Simulation summary

At the HISS+SOC level, La2GaAl2Ge (P-6m2) (+1% biaxial strain in the (0001) plane, other dimensions held) shows a calculated band gap of 0.0 eV. According to LAK, CsGeSbI6 (P312) (at 2 GPa) has a calculated band gap of 2.3 eV.